Simulation summary

We ran HSE06 on a Fe_In center in bixbyite In2O3 (charge +1, spin 2, on the In site with 6 O at a mean 2.19 Å, about C2 symmetry, nucleus: In with 6 O at 2.12 to 2.39 Å, 3.85 Å from the atom with the most spin, mean of 2 alike) and found that its quadrupole coupling eQVzz/h of ¹¹⁵In is 250 MHz, its field-gradient asymmetry η is 0.40, its net spin on the atom (in its Voronoi cell) is 0.003 electrons, its net s spin on the atom (in its PAW sphere) is 0.001 electrons and its net p spin on the atom (in its PAW sphere) is 0.002 electrons. When the (Zn_Ga–Zn_Ga) defect complex in monoclinic InGaZnO4 [P2/m, No. 10] (Ga and Zn ordered in rows, charge -1, spin 1/2, about Cs symmetry, nucleus: In with 6 O at 2.16 to 2.21 Å, 3.28 Å from the atom with the most spin) is calculated with PBEsol on HSE06 geometries, the quadrupole coupling eQVzz/h of ¹¹⁵In is 147 MHz and the net spin on the atom (in its Voronoi cell) is -0.001 electrons.